DFT results

Compound, Space group, System, experimental value, Theory, Remark, Result
Cl₄ORu, I4, -, -, optB86b-vdW, -, ΔE_f -0.6 eV/atom
COS (carbonyl sulfide), R3m, -, -, HSE06+D3, -, ΔE_f -0.5 eV/atom
NbGe₂ (niobium digermanide), Fddd, (311) facet, -, DFT-r2SCAN, -, surface energy 1.3 J m⁻²
Li2MgB4, R-3m, spin-orbit: if heavy, -, linear response in r²SCAN, -, EPC constant λ 0.58
AsCoV, F4̄3m, -, -, DFT-r2SCAN, -, G 71 GPa; tensile modulus 185 GPa
Be₄MgSe₅, Cmc2₁, -, -, r²SCAN+rVV10, -, net magnetization 0.0 μB/atom
Ga₄NbO₈, C2/m, -, -, DFT-r2SCAN, without LO-TO splitting, highest Γ-point phonon frequency 804 1/cm
Ba2Ta5Nb10O32, P1, -, -, DFT-r2SCAN, -, theoretical energy gap 0.0 eV
Be5PoTe4, R3m, -, -, r²SCAN+rVV10, -, bulk modulus B_0 59 GPa
Ir₃SiTi₁₂, Fm3̄, -, -, DFT-PBEsol, -, bulk modulus B_0 167 GPa
AcCdOP, P4/nmm, temperature: 300, -, DFT-HSE06, -, phonon thermal conductivity along c at room temperature from Boltzmann transport calculations with the HSE06 hybrid functional 2.44 W m⁻¹ K⁻¹
BaCa₃Se₄, R3̄m, "temperature: 300, bands: hse06, carriers: holes, doping: 19", -, "AMSET (r²SCAN's bands fitted to HSE06's, with spin-orbit coupling)", -, thermoelectric power from AMSET for 10¹⁹ holes/cm³ at room temperature 259 μV K⁻¹
HgI2Cl, P1, -, -, rev-vdW-DF2, -, ΔE_f -0.3 eV/atom
marcasite-type ruthenium diarsenide, -, -, "density 8.364 g/cm³ (loellingite, 298 K)", DFT-r2SCAN, -, ρ_calc 8.24 g/cm³; signed distance to the hull of all other phases (positive above) -139 meV per atom; energy of cohesion 4.46 eV/atom
Te₄TlY, P4/mcc, -, -, r²SCAN+rVV10, -, net magnetization 0.0 μB/atom
CaMnPH, P4/nmm, -, -, DFT-HSE06, with a line 92% as strong at 202 cm⁻¹, HSE06 Raman shift of the most intense line 293 1/cm
MoNF, Pc, -, -, DFT-r2SCAN, -, ΔE_f -1.1 eV/atom
CaTe₂, Pa3̄, -, -, DFT-HSE06, -, ΔE_f -1.2 eV/atom
Sb₄SeTe₅, R3̄m, -, -, DFT-HSE06, without spin-orbit coupling, theoretical energy gap 0.4 eV
Na3Mo4O12, Im-3, -, -, DFT-r2SCAN, -, ΔE_f -2.2 eV/atom
Be₃MgTe₄, Pmc2₁, -, -, r²SCAN+rVV10, -, ΔE_f -0.6 eV/atom
Ir₃KTe₈, P1̄, -, -, DFT-r2SCAN, -, G 18 GPa; tensile modulus 46 GPa
Be₄Co₃Pt(201), P4/mmm, -, -, DFT-r2SCAN, -, surface energy 2.5 J m⁻²
Al4O3(AsO4)2, P-1, temperature: 300, -, HSE06+D3, -, phonon thermal conductivity along c at room temperature from Boltzmann transport calculations with the HSE06 hybrid functional 2.48 W m⁻¹ K⁻¹
NPTi₂, P6₃/mmc, -, -, DFT-r2SCAN, -, ρ_calc 4.82 g/cm³; signed distance to the hull of all other phases (positive above) 58 meV per atom; energy of cohesion 5.95 eV/atom; density of states at the Fermi energy 0.21 per eV per atom
AgBrCl₂Tl₂, Cmmm, "gap: G0W0, wavelength: 193, period: 100, width: 30, height: 150", -, "r²SCAN with the gap of G₀W₀@r²SCAN, with independent particles", -, real part of the film's complex refractive index at 193 nm 2.47; film extinction coefficient at 193 nm 1.36
tapiolite iron(II) tantalate, -, -, ordered moment 4.08 μB (for Fe), r²SCAN+U, -, max. atomic moment 3.49 Bohr magnetons; volume magnetization μ_0M 0.00 T; energy of the lowest non-ferromagnetic order relative to the ferromagnetic state -2 meV per magnetic atom
CaGa₂O₄ (calcium gallate), P2/m, -, -, DFT-r2SCAN, -, net magnetization 0.0 μB/atom
Cd₂MgSb₄Zn, Pc, temperature: 300, -, DFT-r2SCAN, -, "κ_L along the highest-κ direction at room temperature (r2SCAN, BTE) 1.39 W m⁻¹ K⁻¹; direction-averaged phonon thermal conductivity of the isotopically pure crystal at room temperature from the Boltzmann transport equation with r2SCAN 1.21 W m⁻¹ K⁻¹; four-phonon contribution to the total scattering rate of heat-carrying phonons at room temperature (BTE, r2SCAN) 10.2 %; Λ at κ_cum/κ_L = 0.5 (r2SCAN phonon BTE, 300 K) 85.5 nm; lattice thermal conductivity along the a axis at room temperature from the Boltzmann transport equation with r2SCAN 1.12 W m⁻¹ K⁻¹; b-axis lattice thermal conductivity at room temperature from the Boltzmann transport equation with r2SCAN 1.17 W m⁻¹ K⁻¹"
elpasolite cesium sodium bismuth chloride, -, -, -, r²SCAN+rVV10, -, bulk modulus B_0 24 GPa
Cd₄Cu₄InPd, R3m, -, -, DFT-r2SCAN, -, "principal plasma energy ratio ħω_p,mid/ħω_p,max 1; solar absorptance α_s (flat surface) 22 %; visible light transmittance of a film 10 nm thick 43 %; −ε_1/ε_2 at 633 nm 1.45; reflectance (633 nm) 69 %; 633 nm reflectivity contrast between light polarizations 1 points"
Sr₂N (strontium subnitride), R3̄m, -, -, DFT-PBEsol, -, resistivity of a square wire of width 8 nm at room temperature 30.4 μΩ cm